DFT-HSE06 predicts that a neutral sulfur-on-tin antisite (S_Sn) in Ba3S4Sn (Pmm2) (cell size N_atoms = 32) has a mean outward relaxation of the nearest neighbours around the defect of 0.825 Å and a largest displacement magnitude among host-lattice atoms of 1.833 Å.